Computed values

According to HSE06 on r2SCAN+rVV10 geometries, non-polar orthorhombic (Pbcn) HfO2 with N on 1.56% of the anion sites and F on 1.56% of the anion sites (stress-free, Hf32O62NF cell) (remark: not checked against measurements) has a total energy difference with respect to the polar Pca2_1 polymorph of 6.8 meV per formula unit.
According to DFT-LDA, Ca-doped m-Hf0.75Zr0.25O2 (P21/c), 6.25 cat% Ca, with 3.12% compensating O vacancies (stress-free, one quasi-random Hf23Zr7Ca2O62 cell) (remark: not checked against measurements) has a total energy difference with respect to the polar Pca2_1 polymorph of -33.3 meV per formula unit.